Computed values

Formula; Space group; Functional; Result
orthorhombic rubidium silver vanadium sulfide (Rb2AgVS4); Fddd; r2SCAN+rVV10; "dE_g/dP 0.5 meV/GPa; theoretical band-gap deformation potential dE_g/d ln V -0.01 eV; theoretical logarithmic volume derivative of the minimum direct bandgap 0.02 eV; incompressibility K 20.4 GPa"
tetragonal BaSr2GaO4F; I4/mcm; DFT (r2SCAN); "dE_g/dP 81.0 meV/GPa; theoretical band-gap deformation potential dE_g/d ln V -7.76 eV; theoretical logarithmic volume derivative of the minimum direct bandgap -7.09 eV; incompressibility K 95.8 GPa"
BaPdS2; Cmcm; r2SCAN+rVV10; "dE_g/dP -87.5 meV/GPa; theoretical band-gap deformation potential dE_g/d ln V 4.25 eV; theoretical logarithmic volume derivative of the minimum direct bandgap 4.25 eV; incompressibility K 48.6 GPa"
orthorhombic LaNb2O6Cl; Pnma; DFT (r2SCAN); "dE_g/dP 14.8 meV/GPa; theoretical band-gap deformation potential dE_g/d ln V -1.65 eV; theoretical logarithmic volume derivative of the minimum direct bandgap -1.65 eV; incompressibility K 111 GPa"
tetragonal magnesium zinc molybdenum nitride (Mg2ZnMoN4); I-42m; DFT (r2SCAN); "dE_g/dP 12.2 meV/GPa; theoretical band-gap deformation potential dE_g/d ln V -1.70 eV; theoretical logarithmic volume derivative of the minimum direct bandgap -1.80 eV; incompressibility K 140 GPa"
AgPtAuF6; P-31c; DFT (r2SCAN); "dE_g/dP -7.1 meV/GPa; theoretical band-gap deformation potential dE_g/d ln V 0.20 eV; theoretical logarithmic volume derivative of the minimum direct bandgap 0.20 eV; incompressibility K 27.8 GPa"
trigonal KAg2FeV2O8; P-3; r2SCAN+U; "dE_g/dP -11.2 meV/GPa; theoretical band-gap deformation potential dE_g/d ln V 0.96 eV; theoretical logarithmic volume derivative of the minimum direct bandgap 0.86 eV; volume dependence of the magnetic moment, ∂ln m/∂ln V 0.03; incompressibility K 85.6 GPa"
tetragonal barium silver oxide (BaAg2O2); I41/amd; DFT (r2SCAN); "dE_g/dP 2.7 meV/GPa; theoretical band-gap deformation potential dE_g/d ln V -0.16 eV; theoretical logarithmic volume derivative of the minimum direct bandgap -0.16 eV; incompressibility K 59.0 GPa"
orthorhombic strontium aluminum arsenide (Sr5Al2As6); Pbam; r2SCAN+rVV10; "dE_g/dP 1.0 meV/GPa; theoretical band-gap deformation potential dE_g/d ln V -0.05 eV; theoretical logarithmic volume derivative of the minimum direct bandgap -0.06 eV; incompressibility K 49.9 GPa"
orthorhombic barium silver silicide (Ba2AgSi3); Fddd; DFT (r2SCAN); "dE_g/dP 9.0 meV/GPa; theoretical band-gap deformation potential dE_g/d ln V -0.49 eV; theoretical logarithmic volume derivative of the minimum direct bandgap -0.84 eV; incompressibility K 54.3 GPa"
CaAg2SnF8; P2/m; DFT (r2SCAN); "dE_g/dP -40.1 meV/GPa; theoretical band-gap deformation potential dE_g/d ln V 0.85 eV; theoretical logarithmic volume derivative of the minimum direct bandgap 0.93 eV; incompressibility K 21.1 GPa"
monoclinic Ca4GeN4; P21/c; DFT (r2SCAN); "dE_g/dP 24.2 meV/GPa; theoretical band-gap deformation potential dE_g/d ln V -2.18 eV; theoretical logarithmic volume derivative of the minimum direct bandgap -2.18 eV; incompressibility K 90.2 GPa"